Simulation summary

[DFT (PBEsol)] Ba2SrUO6 (R-3): cell parameter a = 6.290 Å, c = 14.92 Å
[hybrid DFT (HSE06)] tetragonal Al2La3O7 (I4/mmm), Sr_La defect (9-fold site), site fraction 1/12 (remark: doubtful): density of states N(E) averaged over approximately EF ± 0.4 eV = 0.074 states/eV per atom
[r2SCAN+D4] trigonal Ag2CaSe2 (P-3m1), (11-20)-oriented surface, d_slab = 4.3 Å: IP = 5.00 eV
[DFT (PBEsol)] tetragonal ZnPt5Co4 (P4/mmm), (110)-oriented surface, d_slab = 3.8 Å: surface energy = 2.34 J m-2
[DFT (PBEsol)] monoclinic BiTl5Se4 (C2/m), (010)-oriented surface, d_slab = 4.3 Å: surface energy = 0.21 J m-2
[hybrid DFT (HSE06)] tetragonal InMgBa4 (P4/mmm), neutral Mg_Ba defect (13-fold site), supercell of 24 atoms: density of states N(E) averaged over approximately EF ± 0.4 eV = 0.838 states/eV per atom
[DFT (PBEsol)] monoclinic BiLa4AsSe2 (P2/m), neutral V_La defect (next to 1 As, 2 Bi and 3 Se), supercell of 32 atoms: density of states N(E) averaged over approximately EF ± 0.4 eV = 0.368 states/eV per atom
[DFT (r2SCAN)] hexagonal CoW (P63/mmc), (10-10)-oriented surface, d_slab = 8.3 Å: average nearest-neighbor distance = 2.408 Å, slab thickness between the outermost nuclei = 6.990 Å, shortest nearest-neighbor distance = 2.148 Å
[rVV10] orthorhombic HgNO3I (Pnma), two-dimensional crystal, thickness of 2 layers: energy of cleavage = 0.29 J m-2
[r2SCAN+SOC] orthorhombic Al3NiRh2TiHf2 (Amm2): density of states N(E) averaged over approximately EF ± 0.4 eV = 0.464 states/eV per atom
[SCAN+rVV10] tetragonal Cu2SrO4 (I41/a), Se_O defect, site fraction 1/16 (remark: doubtful: it includes the strain energy of another functional's geometry): energy of substitution = 3.05 eV
[r2SCAN+SOC] ZrRhAl2 (P4/mmm), Ga substituting for Al, 1 in 16: energy of substitution = 0.34 eV
[hybrid DFT (HSE06)] TiTa2Ru5Al2 (P4/mmm), (110) surface, 8.7 Å film (remark: doubtful: it includes the strain energy of another functional's geometry): surface energy = 2.75 J m-2
[MACE-MPA-0 (machine-learned potential)] triclinic Ni5Rh6 (P-1): Hill shear modulus = 102.2 GPa, Young's modulus (Voigt–Reuss–Hill average) = 267.2 GPa, Poisson's ratio νH in the Hill approximation = 0.307, polycrystalline longitudinal sound velocity = 5.874 km s⁻¹, isotropic aggregate VS = 3.102 km s⁻¹, θD from the mean sound velocity = 439.8 K
[DFT (PBEsol)] orthorhombic Pd3Na2O4 (Immm), Fe_Pd defect (site 2 of 2), site fraction 1/12: calculated E_LUMO − E_HOMO = 0.077 eV
[HSEsol] YNi4GaAl2 (R-3m), (10-10) surface, 3.5 Å film: density of states N(E) averaged over approximately EF ± 0.2 eV = 0.505 states/eV per atom
[DFT (PBEsol)] monoclinic PdAg2F4 (P21/c), (010)-oriented surface, d_slab = 8.7 Å: IP = 5.96 eV
[hybrid DFT (HSE06)] Zn3CdMgTe5, thin film exposing the (010) face, ~9 Å thick, indexed on the ordered crystal's axes, outermost Te replaced by S: calculated lowest direct bandgap = 2.400 eV
[DFT (PBEsol)] orthorhombic ZnZr3O (Cmcm): volume per atom = 16.5 Å3/atom
[DFT (PBEsol)] tetragonal ordered Hf0.2Ti0.8N (I4/mmm), (110)-oriented surface, d_slab = 8.6 Å: surface energy = 1.49 J m-2
[DFT (PBEsol)] Ba2SrCaS4 (P2/m): ΔEf = -2.16 eV per atom
[DFT-LDA] tetragonal Ir2BaAs2 (I4/mmm), (100)-oriented surface, d_slab = 8.1 Å (remark: doubtful: it includes the strain energy of another functional's geometry): surface energy = 1.07 J m-2
[MGGAC] anticotunnite lithium oxide, Pd_Li defect (3-fold site), 12.5% Pd substitution: cell spin magnetic moment = 1 μ_B, maximum site-projected spin moment = 0.805 μ_B
[DFT (r2SCAN)] pyrite-type SnO2 (Pa-3), Be substituting for Sn, 1 in 16: energy of substitution = 3.78 eV